* Tl2MgO4 in P4122: r2SCAN meta-GGA formation energy -1.4 eV/atom
* NbFe2P2 in No. 139: DFT (PBEsol) formation energy -0.7 eV/atom
* RbKS in No. 62: r2SCAN meta-GGA formation energy -1.2 eV/atom
* Li2MoCl6 in No. 148: r2SCAN+U+rVV10 formation energy -1.5 eV/atom
* Eu2RhH5 in No. 107: r2SCAN meta-GGA formation energy -0.7 eV/atom
* KEuPdO3 in No. 12: r2SCAN meta-GGA formation energy -1.9 eV/atom
* Fe4V3O12 in No. 1: r2SCAN+U formation energy -2.0 eV/atom
* liberite (Li2BeSiO4): r2SCAN meta-GGA formation energy -2.8 eV/atom